Calculated properties

Task: estimate the HSE12s+SOC result for a (010) slab of Ti2Mo3Si4 (space group P21/c) (t_film = 13.2 Å).
Answer: theoretical VBM–CBM gap 0.00 eV

Task: estimate the PBEsol+DMFT result for Co2PtAl3 (space group P2/m).
Answer: theoretical VBM–CBM gap 0.00 eV

Q: What does WC give for the neutral Ba_i defect in Ba2TiNbO6 (space group Fm-3m) (relative to the pure elements, supercell of 30 atoms) (remark: doubtful: it includes the strain energy of another functional's geometry)?
A: The E_f is 10.01 eV.

Q: What does HSE06 give for Sn3TeO4Br2 (space group Amm2)?
A: The mean atomic volume is 20.0 Å³ per atom.

Q: What does HSE06 give for the neutral V_As defect (site 1 of 3) in La2AgCu3As4 (space group P-4m2) (30-atom supercell)?
A: The mean density of states in a window of roughly ±0.4 eV centred on E_F is 0.158 states/eV per atom.

Q: What does r2SCAN give for a neutral Ni vacancy in Y5Ni2Te (space group Fmmm) (32-atom cell)?
A: The mean outward relaxation of the nearest neighbours around the defect is 0.066 Å and the maximum host-atom displacement Δr_max is 0.118 Å.

Q: What does r2SCAN give for the Cd_Al defect in Cu3Al (space group Pm-3n) (sublattice concentration 1/8)?
A: The lattice parameter a is 4.640 Å, the average distance from the dopant site to its 12 nearest neighbors is 2.706 Å and the relative change in volume per atom is 1.970 %.

Task: estimate the r2SCAN result for V5Mo4Rh (space group P4/mmm).
Answer: enthalpy of formation -0.19 eV/atom

Q: What does r2SCAN give for WPd2Pt6 (space group Immm)?
A: The average distance between Pd and its 12 nearest neighbours is 2.800 Å.

Task: estimate the PET-OMat-S (machine-learned potential) result for Co3IrGa4 (space group Pmmm).
Answer: bulk modulus 179 GPa

Task: estimate the MACE-MPA-0+D3(BJ) (machine-learned potential) result for the Ge_As defect (site 1 of 5) in In7As5Sb2 (space group Cm) (sublattice concentration 1/15).
Answer: substitutional energy 0.70 eV

Q: What does vdW-DF-cx give for a (101) slab of RuIr5Ga4 (space group P4/mmm) (t_film = 11.2 Å) (remark: doubtful: it includes the strain energy of another functional's geometry)?
A: The γ_surf is 2.57 J m⁻².